{"formula": "CaNNi", "sg": "#123", "xc": "r²SCAN", "modulus of rigidity (G) [GPa]": 60.8, "modulus of elasticity [GPa]": 154, "ν": 0.26, "ρ [g/cm3]": 4.21, "bulk modulus under hydrostatic loading [GPa]": 98.4, "universal anisotropy index A^U": 2.8}
{"formula": "As2BaPd4Sb", "sg": "#123", "xc": "r²SCAN", "modulus of rigidity (G) [GPa]": 23.5, "modulus of elasticity [GPa]": 65.1, "ν": 0.38, "universal anisotropy index A^U": 0.52}
{"formula": "Cu2Ga2La", "sg": "#139", "xc": "r²SCAN", "modulus of rigidity (G) [GPa]": 30.9, "modulus of elasticity [GPa]": 83.4, "ν": 0.35, "universal anisotropy index A^U": 1.0}
{"formula": "Cr2PdS4", "sg": "#227", "xc": "r²SCAN", "modulus of rigidity (G) [GPa]": 18.3, "modulus of elasticity [GPa]": 51.8, "universal anisotropy index A^U": 3.4}